- Al3Sc in Pm-3m, L12 structure, in tension along [111], other stresses relaxed: r2SCAN meta-GGA ε_trans along [11̄0] at ε_axial = +15% -1.3 %, ε_trans along [11̄0] at ε_axial = +17.5% -1.5 %, ε_trans along [11̄0] at ε_axial = +20% -1.6 %, ε_trans along [11̄0] at ε_axial = +22.5% -1.7 %, ε_trans along [11̄0] at ε_axial = +25% -1.8 %
- LiNbO3 in R3c, LiNbO3-type structure, in tension along [10-11], other stresses relaxed: r2SCAN meta-GGA ε_trans (⊥ load, ⊥ [1̄21̄0]) at ε_axial = +1% -0.4 %, ε_trans (⊥ load, ⊥ [1̄21̄0]) at ε_axial = +2.5% -1.0 %, ε_trans (⊥ load, ⊥ [1̄21̄0]) at ε_axial = +5% -1.6 %, ε_trans (⊥ load, ⊥ [1̄21̄0]) at ε_axial = +7.5% -2.0 %, ε_trans (⊥ load, ⊥ [1̄21̄0]) at ε_axial = +8.1% -2.0 %, ε_trans (⊥ load, ⊥ [1̄21̄0]) at ε_axial = +8.8% -1.9 %
- InP in F4̄3m, ordered alloy with C substituting for 1 of 8 P atoms, neutral In₈P₇C supercell, space group F4̄3m, uniaxial tension along [111], all other stress components relaxed: r2SCAN meta-GGA ε_trans along [11̄0] at ε_axial = +15% -2.5 %, ε_trans along [11̄0] at ε_axial = +16.2% -2.4 %, ε_trans along [11̄0] at ε_axial = +17.5% -2.3 %
- CoSi₂ in Fm3̄m, fluorite structure, uniaxial compression along [110], other stress components relaxed: r2SCAN meta-GGA (remark: past the first instability in r2SCAN) [001] lateral strain at a longitudinal compressive strain of 6% 4.1 %, [001] lateral strain at a longitudinal compressive strain of 8% 5.5 %, [001] lateral strain at a longitudinal compressive strain of 10% 6.9 %, [001] lateral strain at a longitudinal compressive strain of 12% 8.0 %, [001] lateral strain at a longitudinal compressive strain of 12.5% 8.3 %, [001] lateral strain at a longitudinal compressive strain of 13% 8.6 %